Calculated properties

* bare (101) surface of anatase TiO<sub>2</sub>, ordered monolayer of the carboxylic acid C19H38O2 (R-COOH → RCOO* + H*, R = octadecyl, H* on a surface anion), Γ = 2.58 molecules nm⁻², 1/cell: r2SCAN+rVV10 on rev-vdW-DF2 geometries (remark: not checked against measurements) ΔE<sub>rxn</sub> per molecule (vs uncoated surface + gas, negative if favourable) -2.87 eV
* bare Ru(0001), ordered monolayer of the thiol C12H26S (R-SH → RS* + ½ H2, R = dodecyl), 4.54 molecules per nm², 2 per cell: r2SCAN+rVV10 on rev-vdW-DF2 geometries (remark: not checked against measurements) ΔE<sub>rxn</sub> per molecule (vs uncoated surface + gas, negative if favourable) -3.33 eV, bare-surface work function Φ<sub>0</sub> 5.16 eV
* clean Cu(100), ordered monolayer of the phosphonic acid C11H25O3P (R-PO(OH)2 → RPO3H* + ½ H2, R = undecyl), Γ = 3.94 molecules nm⁻², 1/cell: BEEF-vdW on rev-vdW-DF2 geometries (remark: not checked against measurements) ΔE<sub>rxn</sub> per molecule (vs uncoated surface + gas, negative if favourable) -1.87 eV, bare-surface work function Φ<sub>0</sub> 4.77 eV
* bare monoclinic HfO2(001), ordered monolayer of the sulfonic acid C12H26O3S (R-SO3H → RSO3* + H*, R = dodecyl, H* on a surface anion), 2.53 molecules per nm², 2 per cell: optB88-vdW on rev-vdW-DF2 geometries (remark: not checked against measurements; includes a rearrangement of the surface) ΔE<sub>rxn</sub> per molecule (vs uncoated surface + gas, negative if favourable) -4.35 eV
* (001) face of bare monoclinic WO<sub>3</sub>, ordered monolayer of the sulfonic acid C10H5F17O3S (R-SO3H → RSO3* + H*, R = 1H,1H,2H,2H-perfluorodecyl, H* on a surface anion), Γ = 1.84 molecules nm⁻², 1/cell: BEEF-vdW on rev-vdW-DF2 geometries (remark: not checked against measurements; protons moved, so the layer isn't quite the equation's product) ΔE<sub>rxn</sub> per molecule (vs uncoated surface + gas, negative if favourable) -1.71 eV
* bare α-Al2O3(0001), ordered monolayer of the carboxylic acid C12H22O2 (R-COOH → RCOO* + H*, R = undec-10-enyl, H* on a surface anion), 2.56 molecules per nm², 1 per cell: optB88-vdW on rev-vdW-DF2 geometries (remark: not checked against measurements) ΔE<sub>rxn</sub> per molecule (vs uncoated surface + gas, negative if favourable) -3.44 eV
* clean (111) facet of Cu<sub>2</sub>O, ordered monolayer of the carboxylic acid C7H6O2 (R-COOH → RCOO* + H*, R = phenyl, H* on a surface anion), Γ = 4.84 molecules nm⁻², 3/cell: BEEF-vdW on rev-vdW-DF2 geometries (remark: not checked against measurements; a non-stoichiometric surface may be more stable; not every molecule is bonded to the surface; protons moved, so the layer isn't quite the equation's product; includes a rearrangement of the surface) ΔE<sub>rxn</sub> per molecule (vs uncoated surface + gas, negative if favourable) -1.24 eV
* clean Mo(110), ordered monolayer of the phosphonic acid C12H27O3P (R-PO(OH)2 → RPO3* + H2, R = dodecyl), Γ = 4.77 molecules nm⁻², 1/cell: optB88-vdW on rev-vdW-DF2 geometries (remark: not checked against measurements) ΔE<sub>rxn</sub> per molecule (vs uncoated surface + gas, negative if favourable) -4.66 eV